Calculated properties

## CrBrI2 (space group Ama2, #40)
optPBE-vdW results
remark: not the ground state
volume per atom: 34.8 Å³ per atom

## Pt5PdTe12 (space group C2/m)
r2SCAN+D3(BJ) results
D_calc: 9.289 g/cm³
mean nearest-neighbour distance: 2.687 Å
a-axis lattice constant: 6.916 Å
cell length b: 11.99 Å
unit-cell edge length c: 11.49 Å
interaxial angle β in the conventional cell: 101.5 degrees

## Ac2Y4O8IBr (space group I4/mmm), on the lattice of Ac2La4O8IBr
HSE results
calculated VBM–CBM gap: 3.49 eV

## W2MoSi2 (space group P4/mbm)
GGA-PBEsol results
G_Hill: 97.15 GPa
Hill Young's modulus E_H: 258.9 GPa
stiffness matrix element C11: 340.1 GPa
stiffness matrix element C12: 225.4 GPa
stiffness matrix element C13: 213.0 GPa
stiffness matrix element C33: 336.7 GPa

## NbAlF3 (space group Pm-3m, #221)
vdW-DF-cx results
calculated VBM–CBM gap: 0.00 eV

## Ba2YTaO6 (space group P4/mmm)
TPSS results
remark: doubtful: it includes the strain energy of another functional's geometry
enthalpy of formation: -3.11 eV per atom

## TaNbO5 (space group Pm)
GGA-PBEsol results
volume per atom: 13.7 Å³ per atom

## HfBr2Cl (space group Amm2)
HSE06+D3 results
calculated VBM–CBM gap: 0.93 eV

## Mg3Cd2HgSe6 (space group P3m1, #156), at 4 GPa
ωB97X results
calculated minimum direct band gap: 6.108 eV

## MnFe3Pd (space group I4mm)
vdW-DF-C09 results
total magnetic moment per atom: 2.15 μ_B/atom

## Pb3ZnSSe3 (space group Amm2, #38)
HSE results
a-axis lattice constant: 4.230 Å
cell length b: 11.46 Å
unit-cell edge length c: 9.277 Å
D_calc: 7.062 g/cm³
mean nearest-neighbour distance: 2.658 Å
smallest first-neighbour distance of lead: 2.744 Å

## Rb2InAuH6 (space group I4/mmm, #139)
GGA-PBEsol results
D_calc: 5.763 g/cm³
mean nearest-neighbour distance: 2.063 Å
a-axis lattice constant: 5.636 Å
unit-cell edge length c: 8.868 Å
average of the 2 shortest interatomic distances from the In site: 1.999 Å

## Hf2CrMn3 (space group R-3m, #166), +1.2% biaxial strain in the (10-10) plane
GGA-PBEsol results
unit-cell edge length c: 11.83 Å
D_calc: 11.32 g/cm³
mean nearest-neighbour distance: 2.569 Å
smallest first-neighbour distance of chromium: 2.429 Å
largest Cr–ligand distance in the first coordination shell: 2.443 Å
relative change in the (10-10) interplanar spacing: -1.300 %

## BiSbTe (space group Pnma), on the lattice of BiAsTe
PET-MAD-S 1.6 (machine-learned potential) results
G_Hill: 16.36 GPa
Hill Young's modulus E_H: 42.83 GPa
Poisson's ratio (Voigt–Reuss–Hill average): 0.309
longitudinal sound velocity v_l (polycrystalline): 2.711 km/s
isotropic aggregate V_S: 1.426 km/s
elastic Debye temperature θ_D: 150.3 K

## hcp Ar (space group P63/mmc), at 4 GPa
r2SCAN+D3(BJ) results
average electron effective mass: 0.48 m0
observed: Ar (solid, Fm-3m) at ambient pressure: electron mass 0.45 m_e (from Wannier series of CH3I impurity, impurity exciton spectra)

## ZnSnO3 (space group P4/mbm, #127)
HSE results
E_onset (α = 10 μm⁻¹): 4.018 eV
reflectance (589 nm): 12.96 %
refractive index at a wavelength of 589 nm: 2.125
extinction coefficient at 589 nm: 0.000
refractive index at a wavelength of 193 nm: 2.175
extinction coefficient at 193 nm: 0.661